r²SCAN predicts that Pd_Si in diamond cubic elemental silicon (Fd-3m, #227) (net spin 0 μB at charge 0 and 1 μB at charge -1) (remark: the spin is unsure; the carrier changes its orbital on the way; such barriers missed their lab check, and real ones can be far lower) has a Marcus electron-capture barrier, q = 0 of 0.00 eV.